stage-1 LiC6 was studied in r2SCAN+rVV10, where its incompressibility equals 166 GPa.
Within r2SCAN, monoclinic ThZr2GeO8 (C2, No. 5) is found to have an incompressibility of 171 GPa.
cubic ErZr3Ru4 (Im-3m, No. 229) was studied in r2SCAN, where its incompressibility equals 178 GPa.
Within r2SCAN+D3, orthorhombic Lu3BS6 (Cmc2_1, No. 36) is found to have an incompressibility of 78 GPa.
Within r2SCAN, tetragonal Cu3PS4 (I-42m, No. 121) is found to have an incompressibility of 89 GPa.
triclinic Cs2Al2OSe3 (P-1, No. 2) was studied in r2SCAN, where its incompressibility equals 13 GPa.
Within r2SCAN, tetragonal Pb8Bi (I4/mmm, No. 139) is found to have an incompressibility of 45 GPa.
TlBiNiMnO6 (Pc) was studied in r2SCAN, where its incompressibility equals 181 GPa.